Computed values

Formula; Symmetry; System; Method; Result
BiSbTe; Pnma; -; r2SCAN meta-GGA; "Hill-averaged shear modulus G_H 14.38 GPa; Young's modulus (Voigt–Reuss–Hill average) 35.09 GPa; Poisson's ratio (Hill) 0.220; polycrystalline longitudinal sound velocity 2.340 km s⁻¹; polycrystalline shear wave velocity 1.402 km s⁻¹"
alpha-O; C2/m; started as C2/c; DFT-LDA; "Hill-averaged shear modulus G_H 2.60 GPa; Young's modulus (Voigt–Reuss–Hill average) 7.08 GPa; largest local spin magnetic moment μ_spin 1.000 μB; energy relative to the C2/m phase 0.04 meV atom⁻¹; Poisson's ratio (Hill) 0.359"
Ni5Fe2Cr; I4/mmm, No. 139; -; PET-OMat-S (machine-learned potential); "Hill-averaged shear modulus G_H 92.52 GPa; Young's modulus (Voigt–Reuss–Hill average) 235.3 GPa; elastic stiffness constant C11 327.0 GPa; elastic stiffness constant C12 57.54 GPa; elastic stiffness constant C13 130.2 GPa; elastic stiffness constant C33 254.7 GPa"
ordered Mg0.75Hg0.25Se; Pmm2, No. 25; -; DFT (PBEsol); "Hill-averaged shear modulus G_H 14.68 GPa; Young's modulus (Voigt–Reuss–Hill average) 39.99 GPa; Poisson's ratio (Hill) 0.362; polycrystalline longitudinal sound velocity 3.860 km s⁻¹; polycrystalline shear wave velocity 1.794 km s⁻¹"
Zn4HgCd3Te8; R3m, No. 160; -; Stillinger-Weber (force field); "Hill-averaged shear modulus G_H 19.58 GPa; Young's modulus (Voigt–Reuss–Hill average) 51.75 GPa; elastic stiffness constant C11 82.25 GPa; elastic stiffness constant C12 37.02 GPa; elastic stiffness constant C13 31.34 GPa; elastic stiffness constant C33 73.19 GPa"
AlCuCoRu; P4mm, No. 99; -; PET-OMat-S (machine-learned potential); "Hill-averaged shear modulus G_H 64.78 GPa; Young's modulus (Voigt–Reuss–Hill average) 172.8 GPa; elastic stiffness constant C11 192.4 GPa; elastic stiffness constant C12 161.9 GPa; elastic stiffness constant C13 157.7 GPa; elastic stiffness constant C33 230.5 GPa"
GaPd3Ca2; R-3m, No. 166; -; SevenNet-l3i5 (machine-learned potential); "Hill-averaged shear modulus G_H 25.35 GPa; Young's modulus (Voigt–Reuss–Hill average) 69.09 GPa; elastic stiffness constant C11 126.0 GPa; elastic stiffness constant C12 57.82 GPa; elastic stiffness constant C13 62.11 GPa; elastic stiffness constant C33 140.7 GPa"
ordered Sr0.5Ca0.5O2; C2, No. 5; -; MACE-MPA-0 (machine-learned potential); "Hill-averaged shear modulus G_H 36.27 GPa; Young's modulus (Voigt–Reuss–Hill average) 95.35 GPa; Poisson's ratio (Hill) 0.315; polycrystalline longitudinal sound velocity 6.020 km s⁻¹; polycrystalline shear wave velocity 3.132 km s⁻¹; Debye characteristic temperature from elastic data 429.4 K"
Co4MoTa5; P4/mmm, No. 123; -; EAM (force field); "Hill-averaged shear modulus G_H 40.30 GPa; Young's modulus (Voigt–Reuss–Hill average) 112.1 GPa; elastic stiffness constant C11 182.5 GPa; elastic stiffness constant C12 171.6 GPa; elastic stiffness constant C13 155.0 GPa; elastic stiffness constant C33 221.1 GPa"
PbAl2MgO6; R3, No. 146; -; MACE-MPA-0 (machine-learned potential); "Hill-averaged shear modulus G_H 83.63 GPa; Young's modulus (Voigt–Reuss–Hill average) 214.1 GPa; elastic stiffness constant C11 320.1 GPa; elastic stiffness constant C12 132.1 GPa; elastic stiffness constant C13 85.00 GPa; elastic stiffness constant C33 242.8 GPa"
HgCo2RhSc4; R-3m, No. 166; -; PET-OMat-S (machine-learned potential); "Hill-averaged shear modulus G_H 36.71 GPa; Young's modulus (Voigt–Reuss–Hill average) 98.55 GPa; elastic stiffness constant C11 152.2 GPa; elastic stiffness constant C12 86.94 GPa; elastic stiffness constant C13 76.85 GPa; elastic stiffness constant C33 152.2 GPa"
GaCo2Nb2P; I-42d, No. 122; -; MACE-MPA-0 (machine-learned potential); "Hill-averaged shear modulus G_H 51.95 GPa; Young's modulus (Voigt–Reuss–Hill average) 141.2 GPa; elastic stiffness constant C11 254.0 GPa; elastic stiffness constant C12 116.3 GPa; elastic stiffness constant C13 130.6 GPa; elastic stiffness constant C33 238.4 GPa"